Simulation summary

| formula | space group | case | functional | surface formation energy [J/m^2] |
|---|---|---|---|---|
| Sr$_{2}$PtTiO$_{6}$ (strontium platinum titanium oxide) | I4/m, No. 87 | (2 1 1) slab | r2SCAN | 1.46 |
| V-Mn-Ga compound V$_{5}$Mn$_{6}$Ga | Immm, No. 71 | (0 0 1) slab | r2SCAN | 1.95 |